According to HSE06, the hydrogen-aluminum pair (H_i–Al_Si) in β-Si3N4 (charge -1, spin 1/2, about Cs symmetry, nucleus: N with 2 Si at 1.70 Å and 1 Al at 1.84 Å, 2.37 Å from the atom with the most spin) (remark: this charge is never the stable one) has an isotropic ¹⁴N hyperfine coupling a of 8.66 MHz, an axial ¹⁴N hyperfine coupling b (A∥ = a + 2b) of 3.71 MHz, a net spin on the atom (in its Voronoi cell) of 0.062 electrons, a net s spin on the atom (in its PAW sphere) of 0.004 electrons and a net p spin on the atom (in its PAW sphere) of 0.044 electrons.